Computed values

Compound & Symmetry & System & Functional & Remark & Result & experiment \\
\hline
MgO$_{2}$Zn & Pmc2$_{1}$ & (010) facet, film thickness 22.4 Å & DFT-r2SCAN & - & ionization energy 5.17 eV & - \\
wurtzite SZn & P6$_{3}$mc & (11$\bar{2}$0) facet, film thickness 3.8 Å & DFT-PBE & - & ionization energy 6.31 eV & SZn (phase not stated): ionisation energy 7.5 eV (photothreshold) \\
Cs3RbBr2I2 & R-3m & neutral Br vacancy, 32-atom cell, from the pure elements & DFT-r2SCAN & doubtful: it includes the strain energy of another functional's geometry & defect formation energy 4.45 eV & - \\
O$_{2}$Ti & P6$_{3}$/mmc & - & DFT-r2SCAN & - & computed band gap 3.83 eV & O2Ti (anatase, I41/amd): band gap 3.2 eV (bulk) \\
InN$_{7}$Sc$_{6}$ & C2/m & neutral point defect In$_{\mathrm{Sc}}$ (site 3 of 3), 28-atom supercell, referenced to the pure elements & DFT-r2SCAN & doubtful: it includes the strain energy of another functional's geometry & defect formation energy 4.84 eV & - \\
B1 INa & - & (110) facet, film thickness 4.5 Å & DFT-PBE & - & ionization energy 5.80 eV & INa (Fm-3m): ionisation energy 7.3 eV (photoemission threshold) \\
Au$_{2}$GeSc$_{2}$Sn & P$\bar{4}$m2 & neutral point defect Sn$_{\mathrm{i}}$, 24-atom supercell & DFT-PBEsol & - & computed gap between filled and empty levels 0.000 eV & - \\
Ag$_{2}$Cl$_{2}$CsI & P2$_{1}$/m & - & DFT-PBE & - & mean electron mass 0.42 m_e & - \\
CuGaO2 & Pna21 & (100) surface, 5.3 Å film & DFT-PBEsol & - & mean distance to the nearest neighbour 1.877 Å; distance between the film's outermost nuclei 3.279 Å; shortest distance between two atoms 1.847 Å & - \\
GePt$_{2}$Si & Pmc2$_{1}$ & (010) facet, film thickness 18.2 Å & DFT-r2SCAN & - & density of states within about 0.2 eV of the Fermi level 0.357 states/eV per atom & - \\
MoW2Te6 & - & sheet & DFT-HSE06 & - & computed band gap 1.65 eV & - \\
LiNbO$_{2}$ & P6$_{3}$/mmc & (11$\bar{2}$0) facet, film thickness 5.7 Å & DFT-HSE06 & - & electron affinity 2.38 eV & - \\
Si3Ge5 & P-43m & - & PET-OMat-S (machine-learned potential) & - & transverse speed of sound in a polycrystal 3.494 km/s; elastic Debye temperature 407.7 K & - \\
Na$_{3}$W$_{5}$ & R32 & - & DFT-r2SCAN & doubtful: it includes the strain energy of another functional's geometry & energy of formation 1.45 eV/atom & - \\
Mg$_{2}$PdZn & Fm$\bar{3}$m & (110) facet, film thickness 6.9 Å & DFT-PBE & - & work function 3.94 eV & - \\
NiAs-type CrTe & P6$_{3}$/mmc & point defect I$_{\mathrm{Te}}$, I doping level: 16.7% & DFT-r2SCAN & - & density of states within about 0.4 eV of the Fermi level 0.437 states/eV per atom; spin polarisation near the Fermi level 66.19 %; net spin moment of the cell 24.62 μB; largest spin moment on one atom 3.592 μB & - \\
zinc-blende GaSb & - & (110) facet, film thickness 17.6 Å & TPSS & doubtful: it includes the strain energy of another functional's geometry & surface energy 0.45 J/m2 & - \\
CMo$_{2}$NTa$_{2}$ & I$\bar{4}$m2 & - & DFT-PBEsol & - & lattice constant a 4.334 Å; lattice constant c 8.023 Å & - \\
Co$_{6}$Pd & C2/m & (100) facet, film thickness 11.7 Å & PET-OMat-S (machine-learned potential) & - & surface energy 2.49 J/m2 & - \\
In2TeSe & Cm & sheet, 2 layers & DFT (LDA) & - & electron affinity 4.71 eV & - \\
Hf$_{3}$O$_{8}$Zr & P1 & - & DFT-PBE & - & hole mass (harmonic mean over directions) 1.880 m_e; energy of mixing from HfO2 and ZrO2 in the Pca21 structure 0.371 meV/atom & - \\
GeSi3C3Sn & P3m1 & - & DFT-PBEsol & - & density of states within about 0.2 eV of the Fermi level 0.153 states/eV per atom & - \\
Pt$_{3}$SSe$_{5}$ & - & point defect Sb$_{\mathrm{S}}$ in a sheet, 1/4 substitution & SevenNet-0 (machine-learned potential) & - & substitution energy -0.41 eV & - \\
orthorhombic Sb2Se3 & Pnma & sheet, 1 layer & r2SCAN+D4 & - & electron affinity 4.33 eV & Sb2Se3 (Pnma): electron affinity 4.15 eV \\